LaY2Fe4Ni5 (space group C2) by MACE-MPA-0 (machine-learned potential) → isotropic aggregate V$_{S}$ 2.488 km s⁻¹, Debye characteristic temperature from elastic data 333.0 K
GaSF (space group R3m), two-dimensional crystal, layer count 2 by HISS → computed band gap 1.72 eV
TaCu$_{2}$KSe$_{4}$ (space group Pm), V$_{K}^{0}$ defect, simulation box of 32 atoms by r²SCAN → computed widest band gap in the vicinity of the Fermi level 1.948 eV, computed gap between the highest occupied and lowest unoccupied levels 0.000 eV
Au$_{2}$Ni, (001) slab, film thickness ~13 Å by r²SCAN → density of electronic states g(E) within roughly 0.2 eV on either side of the Fermi level 0.598 states/eV per atom, spin polarisation in the vicinity of the Fermi level -47.20 %, max. atomic spin moment m$_{s}$ 0.662 μB
Ta3Co8Sn (space group R3m) by r²SCAN → density of electronic states g(E) within roughly 0.4 eV on either side of the Fermi level 0.988 states/eV per atom, spin polarisation in the vicinity of the Fermi level -16.01 %, max. atomic spin moment m$_{s}$ 1.489 μB
Nb$_{2}$ScBa$_{3}$O$_{9}$ (space group P-3m1), Sc$_{Nb}^{0}$ defect, simulation box of 45 atoms by PBEsol (remark: doubtful: the average over energy may be far from the value at the Fermi level itself, and can even change the other way) → density of electronic states g(E) within roughly 0.4 eV on either side of the Fermi level 0.143 states/eV per atom
InCuFe2Se4 (space group I-42m), neutral In interstitial, 32-atom cell by SOGGA11 → computed gap between the highest occupied and lowest unoccupied levels 0.000 eV
AlZnTi$_{4}$C$_{2}$ (space group Amm2) by PBEsol → V/N 13.5 Å³/atom
SnInMg$_{2}$Sr (space group I4mm) by AM05 → density of electronic states g(E) within roughly 0.2 eV on either side of the Fermi level 0.259 states/eV per atom
ZnAgYLa (space group F-43m), (110) surface, slab thickness = 12.9 Å by r²SCAN → specific surface energy 0.94 J m⁻²
VHfSe$_{3}$Te (space group Cm) by HSE06+D3(BJ) → net spin moment 0.25 μB per atom
MoScO$_{2}$ (space group R-3m), (10-10) surface, slab thickness = 8.7 Å by r²SCAN → workfunction 4.06 eV
AlIn$_{2}$As$_{3}$ (space group C2), (100) surface, slab thickness = 12.6 Å by SOGGA → EA 4.08 eV
NpAsS (space group P4/nmm), (100) surface, slab thickness = 5.7 Å by PBEsol+SOC → workfunction 3.95 eV
RhNi4Cu4 (space group I4/mmm), (001) surface, 3.5 Å film by HSE06 (remark: doubtful) → workfunction 4.57 eV
Al$_{5}$InSb$_{6}$ (space group Pm), Sb$_{Al}^{0}$ defect (site 5 of 5), 24-site supercell, all Δμ = 0 relative to the elemental phases by MS0 (remark: doubtful: it includes the strain energy of another functional's geometry) → E$_{form}$ 2.06 eV